Computed values

- orthorhombic NbV₄Ge in Cmmm, #65: revTPSS electronic DOS in a window of about ±0.4 eV centered on the Fermi energy 1.017 states/eV per atom
- orthorhombic AlLa$_{3}$Sn$_{2}$Y$_{3}$Zn$_{3}$ in Imm2, at the lattice parameters of La$_{3}$Y$_{3}$Zn$_{3}$AlGa$_{2}$: GGA-PBEsol electronic DOS in a window of about ±0.4 eV centered on the Fermi energy 0.615 states/eV per atom
- Mg2Sc2Co in I4/mmm: GGA-PBEsol electronic DOS in a window of about ±0.4 eV centered on the Fermi energy 0.629 states/eV per atom, spin polarisation near the Fermi level 1.05 %, maximum local spin moment 0.704 μ_B
- orthorhombic MoSe$_{8}$TiW$_{2}$ in Pmm2: rVV10 electronic DOS in a window of about ±0.4 eV centered on the Fermi energy 0.375 states/eV per atom
- monoclinic Ba$_{2}$O$_{6}$P$_{2}$Sr in C2/m: AM05 electronic DOS in a window of about ±0.4 eV centered on the Fermi energy 0.184 states/eV per atom
- orthorhombic CuO in Pnma: rVV10 electronic DOS in a window of about ±0.4 eV centered on the Fermi energy 0.635 states/eV per atom, frequency of the highest optical mode at Γ in the computed cell 519.4 cm^-1
- rhombohedral CFeN$_{2}$ in R-3m: r²SCAN (remark: doubtful: the run may have ended in a false, metastable or unconverged electronic or spin state) electronic DOS in a window of about ±0.4 eV centered on the Fermi energy 0.414 states/eV per atom, frequency of the highest optical mode at Γ in the computed cell 2042 cm^-1
- tetragonal AuPt in P4/mmm, 3/3 superlattice: DFT-LDA electronic DOS in a window of about ±0.4 eV centered on the Fermi energy 0.861 states/eV per atom
- orthorhombic ordered Sr$_{0.5}$Ca$_{0.5}$PtGeSi$_{2}$ in Amm2: HISS electronic DOS in a window of about ±0.4 eV centered on the Fermi energy 0.236 states/eV per atom, frequency of the highest optical mode at Γ in the computed cell 430.2 cm^-1
- monoclinic CaGe$_{2}$In$_{2}$ in C2/m: rev-vdW-DF2 electronic DOS in a window of about ±0.4 eV centered on the Fermi energy 0.174 states/eV per atom
- orthorhombic B$_{2}$CoFe$_{3}$ in Fmm2: WC electronic DOS in a window of about ±0.4 eV centered on the Fermi energy 0.835 states/eV per atom, spin polarisation near the Fermi level -15.81 %, maximum local spin moment 1.985 μ_B
- trigonal CGe$_{8}$Si$_{3}$ in P3m1: MS2 electronic DOS in a window of about ±0.4 eV centered on the Fermi energy 0.076 states/eV per atom